Task: estimate the PET-OMat-S (machine-learned potential) result for NbW (Cmme).
Answer: relative energy E_rel (reference: Cmmm structure) -0.10 meV/atom

Task: estimate the RPA@r2SCAN result for VW (Fd-3m).
Answer: relative energy E_rel (reference: Cmmm structure) -11.27 meV/atom

Task: estimate the HSE06 hybrid DFT result for Pt3Cu (I4/mmm) (remark: doubtful: it includes the strain energy of another functional's geometry).
Answer: relative energy E_rel (reference: Cmmm structure) 67.57 meV/atom

Task: estimate the r2SCAN+rVV10 result for V4C3 (C2/m) (remark: doubtful: it includes the strain energy of another functional's geometry).
Answer: relative energy E_rel (reference: Cmmm structure) 39.65 meV/atom

Q: What does TPSS give for B2 WMo (Pm-3m) (remark: doubtful: it includes the strain energy of another functional's geometry)?
A: The relative energy E_rel (reference: Cmmm structure) is -10.46 meV/atom.